Calculated properties

r2SCAN predicts that Ni6InAs in P4/mmm, tetragonal has a mean Bader charge (Ni) of -0.07 e, a mean Bader charge (In) of 0.54 e and a mean Bader charge (As) of -0.13 e.